bixbyite In2O3 (space group Ia-3), Ir on In's site, charge +3, spin 3/2, on the In site with 6 O at a mean 2.18 Å, about S6 symmetry, nucleus: Ir with 6 O at 1.93 Å, part of the defect and with the most spin / PBEsol on HSE06 geometries (remark: transition-metal guests' couplings missed their lab check; much of the isotropic part may be the PAW potential's error; the PAW potential made test molecules' isotropic parts too large; the orbital term is left out, and may be large; the isotropic part lacks core polarization) / A_iso(¹⁹³Ir): -36.9 MHz
sapphire (Al2O3), Ir at an interstitial site (Ir_i), charge 0, spin 1/2, about C1 symmetry, nucleus: Ir with 5 O at 2.01 to 2.48 Å and 1 Al at 2.18 Å, part of the defect and with the most spin / HSE06 (remark: transition-metal guests' couplings missed their lab check; this charge is never the stable one; much of the isotropic part may be the PAW potential's error; the PAW potential made test molecules' isotropic parts too large; the orbital term is left out, and may be large; the isotropic part lacks core polarization; in a test radical the isotropic part was over 25% off the all-electron value) / A_iso(¹⁹³Ir): -200 MHz